A neutral vacant Ru site (8-fold site) in Ti3Ta3Ru4Cu2 (#164) (supercell size: 36 atoms) was studied in DFT (r2SCAN), where its density of states within about 0.4 eV of the Fermi level equals 0.540 states/eV per atom.
Within RPBE, Rh2CuAl (Pmm2) is found to have a density of states within about 0.4 eV of the Fermi level of 0.855 states/eV per atom.
Within DFT-LDA, CoPt2NiSi2 (#160) is found to have a density of states within about 0.4 eV of the Fermi level of 0.446 states/eV per atom.
A N substitutional on C (next to 3 Si and 1 Sn) in ordered Ge0.5SiSn0.5C (#156) (substitution level 1/8) was studied in DFT (r2SCAN), where its density of states within about 0.4 eV of the Fermi level equals 0.090 states/eV per atom.
Within DFT-LDA, neutral interstitial H in TiNbAlC (#164) (supercell size: 32 atoms) is found to have a density of states within about 0.4 eV of the Fermi level of 0.318 states/eV per atom.
A Ga substitutional on Al (site 2 of 3) in WAl5 (#182) (substitution level 1/30) was studied in DFT (PBE), where its density of states within about 0.4 eV of the Fermi level equals 0.186 states/eV per atom.
VW2NbO8 (Pmmm) was studied in DFT (PBEsol) (remark: doubtful), where its density of states within about 0.4 eV of the Fermi level equals 0.518 states/eV per atom.
Within r2SCAN+rVV10, a W substitutional on Zr in B2 ZrRu (substitution level 1/16) is found to have a density of states within about 0.4 eV of the Fermi level of 0.391 states/eV per atom.